Simulation summary

A surface O atom (bonded to 2 Hf, and to Si of the adsorbate; accepting an H bond from O; 0.2 Å below the adsorbate-free surface's top heavy atom) beside intact adsorbed SiF4 on hydroxylated monoclinic HfO2(001), with 7.6 bridging OH per nm² (coverage 0.95 per nm²) was studied in r2SCAN+rVV10, where its shortest bond length O-Hf equals 2.12 Å, its longest bond length O-Hf equals 2.14 Å, its bond length O-Si (to the adsorbate) equals 1.69 Å and its hydrogen-bond length from H to its acceptor (accepted from O) equals 1.89 Å.